DFT results

Compound & Symmetry & System & Method & Remark & Result \\
\hline
bare (0001) surface of α-Al2O3 & - & F atom (bonded to Si, and to Al of the surface; F-Si 1.89 Å, F-surface Al 1.76 Å) of intact adsorbed SiF4, adsorption density 0.73 nm⁻² & HSE06 ΔSCF on r²SCAN+rVV10 geometries & not checked against measurements; partly dissociated, with a bond stretched by over 18%; a bond of the surface opens & F 1s BE shift (reference: F attached to Si in SiF4 vapor) -2.50 eV \\
gaseous Mo(iPrCp)H2⁻ & - & quintet, anion of: dihydrido(isopropylcyclopentadienyl)molybdenum & B2GP-PLYP-D3(BJ)//ωB97X-D3(BJ) & the singlet is spin-contaminated, so the true gap may differ much; a ground state's spin is unsure & ΔE(quintet → singlet) excluding zero-point energy 0.18 eV \\
calcium monosilicide & #63 & Si_Ca–V_Ca defect complex & PBEsol + transition-state theory with r²SCAN vibrations & the same calculation in r2SCAN missed its lab check on diffusion in compounds; a lower path may exist & log10(D_defect,b / cm² s⁻¹) at 300 °C -9.7 \\
isolated neutral Y–I atom pair & - & lowest-energy state found, μ > 0 for I(δ+) polarity & scalar-relativistic r²SCAN & - & dipole moment at R = 0.35 Å -2.18 D; dipole moment at R = 0.4 Å 1.44 D; dipole moment at R = 0.45 Å -0.55 D; dipole moment at R = 0.5 Å -2.94 D; dipole moment at R = 0.6 Å -3.27 D; dipole moment at R = 0.7 Å -2.73 D \\
hydrogenated amorphous silicon nitride (a-SiN:H, 20 at.% H, Si44N62H26 supercell) & - & reaction Si-N + H2O → Si-OH + H-N of one molecule with one Si-N bond, single typical site: bond length 1.8 Å, Si under attack with 4 N neighbors, departing N with 3 Si neighbors and angles to the bond of 113° and 140° & transition-state theory on r²SCAN+rVV10 & not checked against measurements; the glass is a bond-switching model; the attacked bond doesn't fully break; includes a lasting rearrangement of the glass; no tunnelling or back reaction & log10 of the reaction rate per bond in s⁻¹ at 400 °C, in equilibrium with the gas at 1 bar -9.3; log10 of the reaction rate per bond in s⁻¹ at 900 °C, in equilibrium with the gas at 1 bar -3.1 \\
a-InGaZnO (In:Ga:Zn = 2:1:2) & - & In atom (bonded to 6 O; 2.84 Å from the defect) at interstitial H (charge -1; as a hydroxyl; nearest metals Zn at 2.3 Å, In at 2.5 Å, Zn at 2.5 Å, In at 2.6 Å and Ga at 2.7 Å) & LAK on r²SCAN geometries & such values missed their lab check, which had only other elements; a learned potential made the glass; it may ionize in a larger cell; metals trap two of the electrons, and in HSE06 such forms are almost never as stable as charge +1; includes a lasting rearrangement of the glass & ¹¹⁵In nuclear quadrupole coupling constant (C_Q) 151 MHz \\
zinc oxide & - & vanadium-for-Zn substitution, charge state +3, free-carrier scattering neglected, defect concentration 1 × 10²⁰ cm⁻³ & HSE06 (partly with r²SCAN force constants) + T-matrix and Boltzmann transport & the same calculation in r2SCAN missed its lab check on dopants that give free carriers & average phonon-defect relaxation rate 1/τ at 1.5 THz, mass mismatch only 0.040 ns⁻¹; average phonon-defect relaxation rate 1/τ at 2 THz, mass mismatch only 0.13 ns⁻¹; average phonon-defect relaxation rate 1/τ at 3 THz, mass mismatch only 1.5 ns⁻¹; average phonon-defect relaxation rate 1/τ at 4 THz, mass mismatch only 4.0 ns⁻¹ \\
surface reaction CH2CCHC_ads → CHCCHC_ads + H_ads on single-crystal Ni(111) & - & - & harmonic transition-state theory on rev-vdW-DF2 & this method missed its lab check on barriers & base-10 logarithm of the forward reaction rate constant in s⁻¹ at 200 °C 8.3; base-10 logarithm of the forward reaction rate constant in s⁻¹ at 300 °C 9.2; base-10 logarithm of the forward reaction rate constant in s⁻¹ at 400 °C 9.8; log10 of the backward rate constant in site⁻¹ s⁻¹ at 300 °C and unit coverages 5.7 \\
m-hafnium oxide & - & La_Hf center, charge state -1, free-carrier scattering neglected, defect concentration 1 × 10²⁰ cm⁻³ & r²SCAN + T-matrix and Boltzmann transport & this method missed its lab check on dopants that give free carriers; the defect's scattering is probably a little low; the host's anharmonic force constants fit less well than usual & average rate of phonon scattering by defects at 1.5 THz from bond-stiffness changes alone 5.1 ns⁻¹; average rate of phonon scattering by defects at 2 THz from bond-stiffness changes alone 23 ns⁻¹; average rate of phonon scattering by defects at 3 THz from bond-stiffness changes alone 64 ns⁻¹; average rate of phonon scattering by defects at 4 THz from bond-stiffness changes alone 63 ns⁻¹; average rate of phonon scattering by defects at 6 THz from bond-stiffness changes alone 72 ns⁻¹; average rate of phonon scattering by defects at 8 THz from bond-stiffness changes alone 100 ns⁻¹ \\
the reaction MoOI* → MoO* + I* on Mo(321) & - & - & RPBE//rev-vdW-DF2 & this method puts whole depositions too far uphill & reaction energy at infinite separation of the adsorbed species -0.08 eV \\
gaseous RuOCl3 & - & name: trichlorooxoruthenium & ωB97M-V without VV10//ωB97X-D3(BJ) & - & molecular dipole moment 1.05 D \\
atomistic model 3 of SiO2 on the (001) surface of silicon & - & O atom (bonded to 1 Si at 1.53 Å; 0.0 Å from the defect's centre; 5.5 Å into the amorphous SiO2 from the interface) at an O dangling bond (backed by one Si) (charge -1; 5.5 Å into the amorphous SiO2 from the interface) in a stack & r²SCAN ΔSCF on HSE06 geometries & atoms' shifts narrowly missed their lab check; one small model of the interface & defect-induced shift in the O 1s binding energy of the same atom -5.18 eV \\
CCHCHCC adsorbate on Ru(10-15) & - & - & r²SCAN+rVV10//rev-vdW-DF2 & the same calculation in rev-vdW-DF2 missed its lab check & formation energy relative to CH4(g) and H2(g) 4.77 eV \\
Sn6NiLu2 & #65 & structure optimized with r2SCAN, axes chosen so that b > c > a & r²SCAN + spin-orbit coupling + Boltzmann transport with a constant mean free path & the same calculation in r2SCAN missed its lab check; a component's sign depends on the scattering that is assumed; so anisotropic that a polycrystal's value can lie far from the mean & ordinary Hall coefficient R0 at 295 K in a weak field parallel to a (negative for electron-like carriers) 6.09 ×10⁻¹⁰ m³/C; low-field ordinary Hall constant at 295 K for a field applied along the b direction (positive if hole-like) 1.88 ×10⁻¹⁰ m³/C; normal Hall coefficient at 295 K in a weak magnetic field parallel to c (negative for n-type conduction) 4.02 ×10⁻¹⁰ m³/C; directionally averaged low-field Hall coefficient R0 at T = 295 K 4.00 ×10⁻¹⁰ m³/C \\
gas-phase reaction Co(acac)(CO)2 + H2 → CoH(CO)2 + Hacac & - & acac: acetylacetonato & ωB97M-V//PBE0-D3(BJ) & not checked against measurements; a ground state's spin is unsure & reaction enthalpy at 298 K 164.3 kJ/mol; free energy change ΔG for the reaction at 298 K, 1 bar 142 kJ/mol; free energy change ΔG for the reaction at 500 K, 1 bar 125 kJ/mol; free energy change ΔG for the reaction at 700 K, 1 bar 109 kJ/mol \\
La-doped, O-deficient Pca2_1 HfO2 with La on 6.25% of cation sites and O vacancies on 1.56% (charge-compensating) plus 1.56% (uncompensated) of the O sites & - & at zero stress, single quasirandom Hf30La2O62 supercell without domain walls, tensor axes: 1 long axis, 3 along P (P = 0 in fluorite) & r²SCAN+rVV10 & not checked against measurements & second-order elastic constant C44 93 GPa; second-order elastic constant C55 86 GPa; second-order elastic constant C66 120 GPa \\
amorphous In-Ga oxide (In:Ga = 1:1) & - & Ga atom (neighbours O at 1.83, 1.84 and 1.89 Å; nearest metal Ga at 3.02 Å; 1.77 Å from the defect) with the most spin in its sphere at an O vacancy (charge +1; the missing O was bonded to 3 Ga; nearest metals Ga at 1.8 Å, Ga at 2.5 Å, Ga at 2.7 Å, In at 3.0 Å and Ga at 3.3 Å) & LAK on r²SCAN geometries & not checked against measurements; a learned potential made the glass; it may ionize in a larger cell; the isotropic part lacks core polarization; this form is never the stable one in HSE06 & isotropic ⁶⁹Ga hyperfine interaction A_iso 2364 MHz; principal value of A(⁶⁹Ga) with the smallest magnitude 2294 MHz; gallium-69 principal hyperfine parameter A of intermediate magnitude 2295 MHz; principal value of A(⁶⁹Ga) with the largest magnitude 2502 MHz \\
hydroxylated monoclinic ZrO2(-111) surface with a bridging OH density of 4.5 nm⁻² & - & reaction O-Hf(NEtMe)3* + H2O → O-Hf(NEtMe)2(OH)* + HNEtMe (co-reactant's ligand exchange; following O-H* + Hf(NEtMe)4 → O-Hf(NEtMe)3* + HNEtMe; the grafted Hf is bonded to two O of the surface), surface supercell of 1.33 nm² & r²SCAN+rVV10 & not checked against measurements & adsorption energy before reaction (negative if bound) -1.30 eV; energy change on going from the separated reactants to the separated products -0.72 eV; reaction energy ΔE, separated reactants → separated products, at the most favorable site found -0.85 eV; product-complex energy relative to the separated reactants (products adsorbed, not yet desorbed) -0.86 eV; E_des (product) 0.14 eV \\
step in which adsorbed TaCl5 and adsorbed AlCl2 react to give adsorbed TaCl4 and adsorbed AlCl3 on Al-terminated Al3Ta(110) & - & - & optB88-vdW//rev-vdW-DF2 & the same calculation in rev-vdW-DF2 missed its lab check & activation energy relative to the separately adsorbed reactants 0.07 eV \\
amorphous SiO2 with 4.1 F per nm² & - & reaction Ru(tmm)(CO)3 → Ru(tmm)(CO)2* + CO (Ru(tmm)(CO)3 = tricarbonyl(trimethylenemethane)ruthenium), 1.45 nm² cell & ωB97M-V//r²SCAN+rVV10 & r2SCAN+rVV10 missed its lab check on barriers; a lower path may exist; one patch of a glass that a learned potential made; the slab has a lower form & activation energy Ea referenced to the adsorbed state 1.97 eV; ETS relative to the separated reactants 1.23 eV \\
initially bare GaAs(110), after adsorbing 2.2 HF per nm² & - & reaction HF(g) → HF(surface, split or whole), 1.35 nm² cell & (RPA+rSE)@PBEsol//r²SCAN+rVV10 & r2SCAN+rVV10 missed its lab check on metals & cumulative average reaction energy up to this coverage, starting from zero -1.15 eV \\
CaHfO3 perovskite & - & P21/m film in (001) orientation, strained -2% along both in-plane directions & r²SCAN+rVV10 & not checked against measurements & effective coordination number of Hf 6; maximum displacement of hafnium atoms from their ideal sites 0.00 angstrom; maximum displacement of oxygen atoms from their ideal sites 0.66 angstrom \\
gaseous NbOBr & - & name: bromooxoniobium & binary-encounter-Bethe (BEB) theory on Hartree-Fock orbitals with an ωB97M-V threshold & not checked against measurements; Hartree-Fock's electronic state may differ from DFT's & peak total electron-impact ionisation cross-section 10.2 Å²; E(σ_max) for electron-impact ionization 69 eV \\
amorphous InGaZnO4 & - & O atom (bonded to 1 In, 1 Ga and 2 Zn; to 1 In and 2 Zn without the defect; 3.06 Å from the defect) at interstitial H (charge -1; as H on metal; nearest metals Zn at 1.7 Å, In at 1.8 Å, Zn at 2.8 Å, In at 2.8 Å and Ga at 2.9 Å) & HSE06 on r²SCAN geometries & such values missed their lab check; a learned potential made the glass; usually not the lowest form at this charge; the sign means little, as η is near 1 & ¹⁷O NMR quadrupolar coupling parameter C_Q 2.78 MHz \\
aluminum nitride & #186 & ordered Cd-for-Al substitution (1 per 8 Al sites), wurtzite-type, uncharged Al7CdN8 cell in space group P3m1, under pure shear stress along [-12-10] on (10-10), remaining stresses relaxed & RPBE & - & true (Cauchy) shear stress when sheared by 1.4% 1.11 GPa; true (Cauchy) shear stress when sheared by 3.5% 2.81 GPa; true (Cauchy) shear stress when sheared by 7% 5.66 GPa; true (Cauchy) shear stress when sheared by 10.5% 8.39 GPa; true (Cauchy) shear stress when sheared by 14% 10.8 GPa; true (Cauchy) shear stress when sheared by 17.5% 12.8 GPa \\
adsorbate-free W(110) against non-crystalline Si3N4 with 4.3 NH2 and 4.3 NH per square nanometre & - & initial uptake of MoCl5 after the inhibitor acetylacetone (enol) (100 Pa; a layer with a one-molecule gap in each cell wherever it stays), under 10 Pa of precursor & transition-state theory on optB88-vdW//r²SCAN+rVV10 (no better than guessing on published processes) & r2SCAN+rVV10 missed its lab check on sticking probabilities; first steps on ideal surfaces, not a film's selectivity; one patch of a glass that a learned potential made; the limits are for a further step that takes 1 s or no time; the slab has a lower form; this approach missed its lab check on selectivity; uptake on Si3N4 may be too high; uptake on W(110) may be too high & lower bound on the orders of magnitude by which uptake is faster on W(110) than on Si3N4 at 250 °C 0.0; upper end of the range of log10(rate on W(110) / rate on Si3N4) for uptake at 250 °C 7.7 \\
SiI4 on Si-terminated tetragonal MoSi2(112) & - & - & rev-vdW-DF2 & this method missed its lab check on binding energies; an adsorbate has partly split; some starts fell apart, so it may be short-lived & ΔG_ads (harmonic approximation, 200 °C, 10 Pa) -0.83 eV; ΔG_ads (harmonic approximation, 300 °C, 10 Pa) -0.58 eV; ΔG_ads (harmonic approximation, 400 °C, 10 Pa) -0.34 eV \\
amorphous Si3N4 surface with 4.3 NH2 nm⁻² and 4.3 NH nm⁻² & - & reaction [C2H3O2]* + WF6 → F* + [C2H3O2]WF5 at a full inhibitor layer of acetic acid (bound by AcOH + NH2* → C2H3O2* + NH3; 4.3 per nm²), less one molecule per cell,, supercell area of 1.16 nm² & r²SCAN+rVV10 & not checked against measurements; a higher saddle may lie on the way; an unconfirmed saddle; its edge-sharing tetrahedra may be unusually reactive; one patch of a glass that a learned potential made; the slab has a lower form & ETS relative to the separated reactants 0.81 eV; activation energy Ea referenced to the adsorbed state 1.65 eV \\
gas-phase fragmentation of CoOF⁺ to O⁺ and neutral CoF & - & - & ωB97M-V//ωB97X-D3(BJ) & not checked against measurements; a ground state's spin is unsure; spin-contaminated & dissociation energy at 0 K 6.48 eV \\
SiF2/C54-TiSi2(111) (Si-terminated) & - & - & r²SCAN+rVV10//rev-vdW-DF2 & the same calculation in rev-vdW-DF2 missed its lab check & adsorption energy E_ads (negative = bound) -2.00 eV; E_f [HF(g)/SiH4(g)/H2(g) reference] -2.86 eV \\
hafnon (hafnium silicate) & - & B_Si center & HSE & - & distance between B and its nearest neighbor O in the +2 charge state 1.38 angstrom; off-centre displacement of the B atom at charge +2 0.51 angstrom; distance between B and its nearest neighbor O in the +1 charge state 1.38 angstrom; off-centre displacement of the B atom at charge +1 0.50 angstrom; distance between B and its nearest neighbor O in the 0 charge state 1.46 angstrom; off-centre displacement of the B atom at charge 0 0.16 angstrom \\
Nb on Mo's site beside a vacancy of S in free-standing monolayer 2H-MoS2 & - & - & HSE & the spin is unsure; such sites, shapes and spins missed their lab check & M_tot (spin only, q = +1) 2 μB \\